Computed values

PBEsol ΔSCF on r2SCAN+rVV10 geometries gives a C atom (in CH3; bonded to 3 H, and to Si of the surface) of reacted CH2 (turned into CH3 (with H from the slab, on Si)) on Si(111), with one H on each top Si atom (coverage 0.87 per nm²) (remark: other products may be lower) a C 1s binding energy (referenced to the vacuum level of the adsorbate-free surface, calibrated to one measured line) of 288.76 eV.
PBEsol ΔSCF on r2SCAN+rVV10 geometries predicts that a C atom (bonded to 3 H and Pt; C-Pt 2.14 Å) of intact adsorbed Pt(MeCp)Me3 on Ru(0001) with one hcp-bound O atom per four top-layer Ru atoms (2×2 periodicity) (0.99 nm⁻² coverage) (remark: its lab check passed, but had no case like this; partly dissociated, with a bond stretched by over 18%) has a C 1s BE (vs. EF, one-point calibration to experiment) of 283.41 eV.
r2SCAN ΔSCF on r2SCAN+rVV10 geometries predicts that a C atom (in C2H4Al; bonded to 2 H, C and Al; one of 2 alike) of the adsorbed product of the step O-AlEt2* → O-Al(CH2CH2)* + C2H6 (earlier: AlEt3 monomer binds at O-H and loses Et as C2H6) on SiO2(101) (α-cristobalite, single SiOH: 4.9 nm⁻²) (0.61 nm⁻² coverage) (remark: its lab check passed, but had no case like this; the product may have lower forms) has a C 1s binding energy (referenced to the vacuum level of the adsorbate-free surface, calibrated to one measured line) of 288.39 eV.
PBEsol ΔSCF on r2SCAN+rVV10 geometries gives a C atom (in C6H5CoO; bonded to H, 2 C and Co; one of 5 alike) of the adsorbed product of the step CoCp(CO)2 → Co(C5H5)(CO)* + CO* on bare Cu(100) slab (0.99 nm⁻² coverage) (remark: its lab check passed, but had no case like this; the product may have lower forms) a C 1s BE (vs. EF, one-point calibration to experiment) of 284.69 eV.
r2SCAN ΔSCF on r2SCAN+rVV10 geometries predicts that a C atom (in C4H10AlO; bonded to 3 H and Al) of the adsorbed product of the step Si-H* + AlMe2(OiPr) → Si-AlMe(OiPr)* + CH4 on Si0.5Ge0.5(100)-(2×1) with the dangling bond of every dimer atom saturated by one H (0.82 nm⁻² coverage) (remark: its lab check passed, but had no case like this; one random arrangement of the alloy; the product may have lower forms) has a C 1s binding energy (referenced to the vacuum level of the adsorbate-free surface, calibrated to one measured line) of 288.31 eV.
HSE06 ΔSCF on r2SCAN+rVV10 geometries gives a C atom (in C6O5W; bonded to O and W, and to N of the surface) of reacted W(CO)6 (split into C6O5W (on Al and N) and O (on Al)) on pristine AlN (10-10) facet (1.08 nm⁻² coverage) (remark: its lab check passed, but had no case like this; other products may be lower; less sure, as electrons probably drifted into a level that the hole pulls down) a C 1s binding energy (referenced to the vacuum level of the adsorbate-free surface, calibrated to one measured line) of 292.02 eV.
HSE06 ΔSCF on r2SCAN+rVV10 geometries predicts that a C atom (in C8H21N2Si; bonded to 3 H and C, and to Cu of the surface) of reacted SiH2(NHtBu)2 (split into C8H21N2Si (on Cu and O) and OH (with O from the slab, with no bond to the surface)) on pristine Cu2O (111) facet (0.81 nm⁻² coverage) (remark: its lab check passed, but had no case like this; another termination may be more stable; the surface is metastable, as it has a lower form; includes a rearrangement of the slab; other products may be lower) has a C 1s binding energy (referenced to the vacuum level of the adsorbate-free surface, calibrated to one measured line) of 290.24 eV.
PBEsol ΔSCF on r2SCAN+rVV10 geometries predicts that a C atom (in a molecule with no bond to the surface; bonded to 4 C) of intact adsorbed dicobalt hexacarbonyl tert-butylacetylene on β-Si3N4(0001) (6.0 NH2/nm², 6.0 NH/nm²) (0.67 nm⁻² coverage) (remark: its lab check passed, but had no case like this) has a C 1s binding energy (referenced to the vacuum level of the adsorbate-free surface, calibrated to one measured line) of 290.36 eV.
PBEsol ΔSCF on r2SCAN+rVV10 geometries gives a C atom (in C4H10O3P; bonded to 3 H and C) of reacted BuPO3H2 (split into C4H10O3P (on Ti) and H (on Ti)) on bare TiN(100) (coverage 0.56 per nm²) (remark: its lab check passed, but had no case like this; other products may be lower; the hole is probably overscreened in this small cell; a charge-transfer final state, so the main line may lie higher) a C 1s BE (vs. EF, one-point calibration to experiment) of 286.18 eV.
PBEsol ΔSCF on r2SCAN+rVV10 geometries predicts that a C atom (bonded to 3 H and O) of intact adsorbed SiMe3(OMe) on fluorinated monoclinic HfO2(-111), with 18.3 F per nm² (coverage 0.76 per nm²) (remark: its lab check passed, but had no case like this; the surface is metastable, as it has a lower form; a bond of the surface opens) has a C 1s binding energy (referenced to the vacuum level of the adsorbate-free surface, calibrated to one measured line) of 293.29 eV.
PBEsol ΔSCF on r2SCAN+rVV10 geometries gives a C atom (bonded to O and 2 C, and to O of the surface) of intact adsorbed hexafluoroacetylacetone (enol) on adsorbate-free In2O3(111) in the bixbyite structure (0.56 nm⁻² coverage) (remark: its lab check passed, but had no case like this) a C 1s binding energy (referenced to the vacuum level of the adsorbate-free surface, calibrated to one measured line) of 293.50 eV.
r2SCAN ΔSCF on r2SCAN+rVV10 geometries predicts that a C atom (in CH3Ga; bonded to 3 H and Ga) of the adsorbed product of the step O-H* + O-GaMe2* → (O)2GaMe* + CH4 (earlier: GaMe3 binds at O-H and loses Me as CH4) on hydroxylated α-Al2O3 (0001) facet with bridge-bonded OH at a surface concentration of 15.3/nm² (0.73 nm⁻² coverage) (remark: its lab check passed, but had no case like this; the product may have lower forms) has a C 1s binding energy (referenced to the vacuum level of the adsorbate-free surface, calibrated to one measured line) of 288.49 eV.
PBEsol ΔSCF on r2SCAN+rVV10 geometries gives a C atom (bonded to 2 F and C, and to O of the surface) of intact adsorbed hexafluorobutadiene on hydroxylated m-ZrO2(-111) slab with 4.5 bridge-bonded OH per nm² of surface (0.75 nm⁻² coverage) (remark: its lab check passed, but had no case like this) a C 1s binding energy (referenced to the vacuum level of the adsorbate-free surface, calibrated to one measured line) of 295.34 eV.
r2SCAN ΔSCF on r2SCAN+rVV10 geometries gives a C atom (in C4H12N2Ti; bonded to 3 H and N; one of 4 alike) of the adsorbed product of the step Ti(NMe2)3* → Ti(NMe2)2* + NMe2* (earlier: Ti(NMe2)4 dissociates at its bond to NMe2) on bare Ir(111) slab (0.98 nm⁻² coverage) (remark: its lab check passed, but had no case like this; the product may have lower forms) a C 1s BE (vs. EF, one-point calibration to experiment) of 285.30 eV.
r2SCAN ΔSCF on r2SCAN+rVV10 geometries predicts that a C atom (in C3H11AlN; bonded to 3 H and N; one of 3 alike) of reacted AlH3(NMe3) (split into C3H11AlN (on Mo) and H (on Mo)) on bare Mo(110) (coverage 0.89 per nm²) (remark: its lab check passed, but had no case like this; other products may be lower; the hole is probably overscreened in this small cell; a charge-transfer final state, so the main line may lie higher) has a C 1s BE (vs. EF, one-point calibration to experiment) of 287.57 eV.
PBEsol ΔSCF on r2SCAN+rVV10 geometries gives a C atom (bonded to 3 H and O) of intact adsorbed MeOH on bare Pt(111) slab (0.94 nm⁻² coverage) a C 1s BE (vs. EF, one-point calibration to experiment) of 285.59 eV.
PBEsol ΔSCF on r2SCAN+rVV10 geometries predicts that a C atom (in C2H3O2; bonded to 2 O and C) of reacted acetic acid (split into C2H3O2 (on Zn) and H (on O)) on hydroxylated wurtzite ZnO(10-10) with 3.0 terminal OH, 3.0 bridging OH and 3.0 H2O per nm² (0.75 nm⁻² coverage) (remark: other products may be lower; less sure, as electrons probably drifted into a level that the hole pulls down) has a C 1s binding energy (referenced to the vacuum level of the adsorbate-free surface, calibrated to one measured line) of 293.02 eV.
RPBE ΔSCF on r2SCAN+rVV10 geometries gives a C atom (in C6H18N3Si; bonded to 3 H and N; 3.3 Å above the adsorbate-free surface's top heavy atom) of reacted SiH(NMe2)3 (split into C6H18N3Si (on Pd) and H (on Pd)) on bare Pd(111) slab (0.95 nm⁻² coverage) (remark: its lab check passed, but had no case like this; other products may be lower) a C 1s BE (vs. EF, one-point calibration to experiment) of 285.24 eV.
HSE06 ΔSCF on r2SCAN+rVV10 geometries predicts that a C atom (bonded to 3 H and In; one of 3 alike) of intact adsorbed InMe3 on hydroxyl-terminated MgO(111) with 13.1 bridging OH groups per square nanometer (1.09 nm⁻² coverage) (remark: its lab check passed, but had no case like this) has a C 1s binding energy (referenced to the vacuum level of the adsorbate-free surface, calibrated to one measured line) of 286.91 eV.
RPBE ΔSCF on r2SCAN+rVV10 geometries gives a C atom (bonded to 3 H and C; one of 2 alike) of intact adsorbed Ru(EtCp)2 on bare cubic TaN(100), distorted (coverage 0.65 per nm²) (remark: its lab check passed, but had no case like this; the thin slab distorts; the surface is metastable, as it has a lower form; a lower magnetic state wasn't used; partly dissociated, with a bond stretched by over 18%; the slab is probably too thin, so it may be 0.4 eV off; a bond of the surface opens; the hole is probably overscreened in this small cell; a charge-transfer final state, so the main line may lie higher) a C 1s BE (vs. EF, one-point calibration to experiment) of 285.88 eV.
r2SCAN ΔSCF on r2SCAN+rVV10 geometries gives a C atom (in C4H12HfN2; bonded to 3 H and N; one of 4 alike) of the adsorbed product of the step O-H* + O-Hf(NMe2)3* → (O)2Hf(NMe2)2* + HNMe2 (earlier: Hf(NMe2)4 binds at O-H and loses NMe2 as HNMe2) on amorphous Ta2O5 with 4.7 OH per nm² (coverage 0.79 per nm²) (remark: its lab check passed, but had no case like this; one small patch, and a learned potential made the glass; the surface is metastable, as it has a lower form; the product may have lower forms) a C 1s binding energy (referenced to the vacuum level of the adsorbate-free surface, calibrated to one measured line) of 290.53 eV.
RPBE ΔSCF on r2SCAN+rVV10 geometries predicts that a C atom (bonded to 2 H and 2 C) of intact adsorbed Si(nPr)Cl3 on bare W(110) slab (0.88 nm⁻² coverage) (remark: its lab check passed, but had no case like this; at best metastable, as a reacted form is lower) has a C 1s BE (vs. EF, one-point calibration to experiment) of 285.23 eV.
RPBE ΔSCF on r2SCAN+rVV10 geometries predicts that a C atom (in C4H9S; bonded to 2 H, C and S) of reacted BuSH (split into C4H9S (on Si) and H (on Si)) on bare Pnma-NiSi(010) (shortest cell edge along b) (0.89 nm⁻² coverage) (remark: its lab check passed, but had no case like this; the thin slab distorts; the surface is metastable, as it has a lower form; other products may be lower) has a C 1s BE (vs. EF, one-point calibration to experiment) of 284.84 eV.